{"compound": "AgZn3", "space_group": "P-6m2", "system": "+1.2% equibiaxial strain in (0001)", "method": "PBE", "remark": "doubtful", "strain along the (0001) plane normal [%]": -1.012}
{"compound": "Mg2CdPAs", "space_group": "P3m1", "system": "+2.4% equibiaxial strain in (0001)", "method": "PBE", "strain along the (0001) plane normal [%]": -1.568}
{"compound": "CrAl5", "space_group": "P6322", "system": "+0.75% equibiaxial strain in (0001)", "method": "PBE", "strain along the (0001) plane normal [%]": -0.326}
{"compound": "Zn2ScAl3O8", "space_group": "R-3m", "system": "-0.8% biaxial strain in the (0001) plane", "method": "PBEsol", "strain along the (0001) plane normal [%]": 0.468}